LDA predicts that monoclinic Ge1 Pd2 Pt2 Si3 (Pm) has a ΔHf of -0.6 eV/atom.
SevenNet-0 (machine-learned potential) predicts that orthorhombic Ca2 La1 O6 Ta1 (Pmm2) has a ΔHf of -3.0 eV/atom.
r²SCAN predicts that trigonal C1 Mo1 N1 Nb1 (P3m1) has a ΔHf of -0.6 eV/atom.
LDA gives monoclinic Ge1 S1 Se1 (P21/m) (remark: doubtful: it includes the strain energy of another functional's geometry) a ΔHf of -0.2 eV/atom.